Calculated properties

Formula & Space group & System & lab value & Method & Remark & Result \\
\hline
Au2GaNiSc4 & R-3m & - & - & DFT (r2SCAN) & - & volumetric mass density 7.934 g cm⁻³; average nearest-neighbor distance ⟨d_NN⟩ 2.814 angstrom; unit-cell parameter a 4.712 angstrom; c-axis lattice parameter 22.93 angstrom; mean Ni-site bond distance (CN = 8) 2.827 angstrom \\
hexagonal GeO2 & - & - & band gap 6.6 eV (hexagonal, quartz type) & MS2 & - & calculated smallest direct gap 3.689 eV \\
AlCrFe2 & F-43m & - & - & DFT (r2SCAN) & - & bulk modulus K 117 GPa \\
Co7Mn & P-6m2 & - & - & TM & - & calculated electronic band gap 0.00 eV \\
Br2Cl4CsPtRb & I-4m2 & - & - & DFT (LDA) & - & electron band mass 0.60 mₑ \\
Ni3Rh4 & Cm & pressurized to 2.5 GPa & - & DFT (r2SCAN) & - & mean atomic volume 12.5 Å^3/atom \\
C2Hf3Sb & P63/mmc & ε_biax = +0.75% in the (0001) plane & - & DFT (PBEsol) & - & calculated electronic band gap 0.00 eV \\
Ge8H24N6NiO4 & P-1 & - & - & HSE06+SOC & - & net magnetic moment μ 0.05 Bohr magnetons per atom \\
wolframite-type GaTaO4 & P2/c & +1% biaxial strain in the (010) plane & - & HSE06+BSE & doubtful: the k-points may have missed a band edge, or a crossing of bands & E_B of the lowest-lying direct exciton 0.579 eV \\
P-AlCTi3 & - & - & - & DFT (LDA) & - & density of states within about 0.2 eV of the Fermi energy 0.571 states/eV per atom \\
C7H6IN3O4S2 & P1 & - & - & DFT (LDA) & doubtful & hole effective mass (harmonic mean over directions) 4.890 mₑ \\
AsMnMo & P4/nmm & uniaxially strained by +3% along [100], zero transverse strain & - & DFT (r2SCAN) & - & density of states within about 0.4 eV of the Fermi energy 0.570 states/eV per atom; maximum spin magnetic moment on a single atom 3.642 μB \\
Ag6Bi2C4O16S & Fd-3 & - & - & revM06 & - & calculated electronic band gap 0.75 eV \\
Ni2RhW & P4/mmm & with the lattice vectors of TaRhNi2 & - & DFT (r2SCAN) & - & density of states within about 0.2 eV of the Fermi energy 0.866 states/eV per atom; Fermi-surface average of v_F 2.730 10⁵ m/s; spin polarization near E_F 33.23 %; Hill-averaged shear modulus G_H 89.52 GPa; polycrystalline Young's modulus (Hill) 239.4 GPa; elastic tensor component C11 366.2 GPa \\
GaLi2Se4Tl & Aem2 & - & - & DFT (r2SCAN) & doubtful: it includes the strain energy of another functional's geometry & total energy with respect to the I-4-ordered phase 30.57 meV per atom \\
Hf2N6Nb3Ru & Amm2 & - & - & DFT (r2SCAN) & - & mean atomic volume 11.1 Å^3/atom \\